* (001) Dy₂CuGe₆ surface in Amm2, #38, outermost layer 2 Ge, subsurface Dy: r2SCAN WF 5.17 eV